Simulation summary

TiP₂O₆F₂ in P3̄m1, conduction-band electrons by r2SCAN + spin-orbit coupling -> thermopower at 600 K for a doping level of 1e+18 cm⁻³ -716 μV K⁻¹, thermopower at 600 K for a doping level of 1e+19 cm⁻³ -518 μV K⁻¹, thermopower at 600 K for a doping level of 1e+20 cm⁻³ -324 μV K⁻¹, thermopower at 600 K for a doping level of 1e+21 cm⁻³ -162 μV K⁻¹
CsNaTe in P4/nmm, conduction-band electrons by HSE06 + spin-orbit coupling -> thermopower at 600 K for a doping level of 1e+18 cm⁻³ -396 μV K⁻¹, thermopower at 600 K for a doping level of 1e+19 cm⁻³ -204 μV K⁻¹, thermopower at 600 K for a doping level of 1e+20 cm⁻³ -72 μV K⁻¹